## β-HfMo2O8 (C2/c), Bi substituting for Hf, 1 in 4
DFT-PBEsol results
total spin moment ms of the cell: 0.987 μ_B
largest local spin magnetic moment μ_spin: 0.133 μ_B